| Crystal | Space group | System | Functional | Result |
|---|---|---|---|---|
| Sr2Ir2AlSi | P4mm, #99 | under biaxial strain of -4.5% in the (001) plane, other dimensions fixed | DFT-r2SCAN | density of states within about 0.2 eV of the Fermi level 0.590 states/eV per atom; energy relative to the unstrained cell 69.26 meV/atom; mean in-plane stress, positive in tension -11.10 GPa |
| Cu2PtAl3 | Cmmm | - | DFT-r2SCAN | density 8.221 g/cm³; mean distance to the nearest neighbour 2.589 Å; lattice constant a 3.566 Å; lattice constant b 11.92 Å; lattice constant c 3.831 Å; mean distance from the Cu site to its 12 nearest neighbours 2.675 Å |
| Al4NSb3 | I-42m, #121 | [110] axis strained uniaxially by +4.5% | DFT-PBEsol | density of states within about 0.2 eV of the Fermi level 0.092 states/eV per atom; energy relative to the unstrained cell 11.76 meV/atom; uniaxial stress, positive in tension 3.476 GPa |
| FeCo4Ge3 | P4/mmm, #123 | - | HSEsol | net moment 1.03 μB per atom |